low-density amorphous structure of InGaZnO4 at 4.75 grams per cubic centimetre, O atom (neighbours Zn at 1.89 Å (which has 4 O), Zn at 1.99 Å (4 O), Zn at 2.01 Å (4 O), In at 2.21 Å (5 O); 3.47 Å from the defect) at an O vacancy holding one H (charge 0; as H on metal; the missing O was bonded to 3 In; nearest metals In at 1.8 Å, In at 2.0 Å, In at 2.2 Å, Zn at 3.1 Å and Zn at 3.3 Å) | HSE06 on r2SCAN geometries (remark: not checked against measurements; a learned potential made the glass; it may ionize in a larger cell; this form is never the stable one in HSE06) | ¹⁷O isotropic hyperfine coupling constant -36.3 MHz | ¹⁷O hyperfine principal value (smallest in magnitude) -29.7 MHz | oxygen-17 principal hyperfine parameter A of intermediate magnitude -29.7 MHz | largest-magnitude principal value of the ¹⁷O hyperfine tensor -49.3 MHz